{"formula": "substitutional Si on the S site in freestanding 2H-MoS2 monolayer", "xc": "HSE06 hybrid DFT", "remark": "such sites, shapes and spins missed their lab check", "net spin magnetic moment (q = -2) [μ_B]": 0.0, "shortest Si–Mo interatomic distance at charge -2 [Å]": 2.56, "Bader (QTAIM) charge of the Si atom, q = -2 [e]": 0.11}
{"formula": "adatom of Ti on free-standing puckered monolayer SnS", "xc": "HSE06 hybrid DFT", "remark": "the same atoms are lower as another defect; such sites, shapes and spins missed their lab check", "net spin magnetic moment (q = -1) [μ_B]": 1, "shortest Ti–S interatomic distance at charge -1 [Å]": 2.30, "Bader (QTAIM) charge of the Ti atom, q = -1 [e]": 1.34, "net spin magnetic moment (q = -2) [μ_B]": 2, "shortest Ti–S interatomic distance at charge -2 [Å]": 2.32, "Bader (QTAIM) charge of the Ti atom, q = -2 [e]": 1.31}
{"formula": "H interstitial near the m-ZrO2(001)/a-SiO2 interface", "case": "0.9 Å from interface 1 in a-SiO2, bonded to 1 O for q = +1 and to 1 Si for q = -1", "xc": "HSE06 hybrid DFT", "remark": "one site in one model", "M_tot (spin) for charge state -1 [μ_B]": 0.00, "closest-neighbor bond length of the H atom, to Si, charge state -1 [Å]": 1.464, "IAO atomic charge of H for the defect in charge state -1 [e]": -0.20}
{"formula": "H_i near the interfaces of Hf0.5Zr0.5O2 with a SiO2 interlayer on Si(001)", "case": "1.6 Å inside amorphous SiO2 from interface 1 between SiO2 and the upper (001) surface of Si, coordinated by 1 Si (q = +1) or 1 Si (q = -1)", "xc": "HSE06 hybrid DFT", "remark": "one site in one model; its depth differs with its charge", "M_tot (spin) for charge state -1 [μ_B]": 0.00, "closest-neighbor bond length of the H atom, to Si, charge state -1 [Å]": 1.446, "IAO atomic charge of H for the defect in charge state -1 [e]": -0.16}
{"formula": "O vacancy near the interface of SiO2 on the polar faces of GaN", "case": "3.6 Å inside the a-SiO2 layer, measured from interface 1 with the Ga-face (0001) of GaN, site bonded to 2 Si atoms", "xc": "HSE06 hybrid DFT", "remark": "one site in one model", "M_tot (spin) for charge state +2 [μ_B]": 0.00, "shortest Si-Si distance across the vacancy in charge state +2 [Å]": 5.77}
{"formula": "substitutional Ag on the S site in freestanding 2H-WS2 monolayer", "xc": "HSE06 hybrid DFT", "remark": "such sites, shapes and spins missed their lab check", "net spin magnetic moment (q = +1) [μ_B]": 0.0, "shortest Ag–W interatomic distance at charge +1 [Å]": 2.86, "Bader (QTAIM) charge of the Ag atom, q = +1 [e]": 0.19, "net spin magnetic moment (q = 0) [μ_B]": 1, "shortest Ag–W interatomic distance at charge 0 [Å]": 2.82, "Bader (QTAIM) charge of the Ag atom, q = 0 [e]": 0.17}
{"formula": "an O vacancy near the interface of amorphous La2O3 on amorphous HfO2", "case": "3.5 Å into the amorphous La2O3 from interface 2, at a site bonded to 4 La", "xc": "HSE06 hybrid DFT", "remark": "one site in one model", "M_tot (spin) for charge state 0 [μ_B]": 0.00, "shortest La-La distance across the vacancy in charge state 0 [Å]": 3.95, "Hirshfeld spin on the main spin-bearing atom, La, q = 0 [μ_B]": 0.17}
{"formula": "a Si vacancy near the interface of pseudomorphic Si0.75Ge0.25 on Si(001)", "case": "7.6 Å into the Si0.75Ge0.25 from interface 1, at a site bonded to 1 Ge + 3 Si", "xc": "HSE06 hybrid DFT", "remark": "one site in one model", "M_tot (spin) for charge state 0 [μ_B]": 0.00, "smallest Si-Ge spacing across the vacancy for defect charge 0 [Å]": 2.92}
{"formula": "an N dangling bond (backed by two Si) with S in place of the N near the interface of nitrided SiO2 on Si(001)", "case": "2.0 Å into the amorphous SiO2 from interface 2", "xc": "HSE06 hybrid DFT", "remark": "one site in one model", "M_tot (spin) for charge state 0 [μ_B]": 0.00, "closest-neighbor bond length of the S atom, to Si, charge state 0 [Å]": 2.099, "IAO atomic charge of S for the defect in charge state 0 [e]": -0.45}
{"formula": "oxygen vacancy near the interface of silicon (001) with Si4O5N2", "case": "at a depth of 0.6 Å in amorphous Si4O5N2 from interface 1, 2-fold coordinated by Si", "xc": "HSE06 hybrid DFT", "remark": "one site in one model", "M_tot (spin) for charge state +2 [μ_B]": 0.00, "shortest Si-Si distance across the vacancy in charge state +2 [Å]": 4.64}
{"formula": "vacant O site near the boundary between non-crystalline SiO2 and non-crystalline InGaZnO4", "case": "distance to interface 2 = 3.1 Å, in a-InGaZnO4, nearest neighbors 1 × Ga, 1 × In, 1 × Zn", "xc": "HSE06 hybrid DFT", "remark": "one site in one model", "M_tot (spin) for charge state 0 [μ_B]": 0.00, "smallest Zn-In spacing across the vacancy for defect charge 0 [Å]": 2.62}
{"formula": "defect-free freestanding 1H-MoSe2 monolayer with one Ne atom on it", "case": "at the top of the permeation barrier", "xc": "r2SCAN+rVV10", "total spin magnetic moment [μ_B]": 0.00}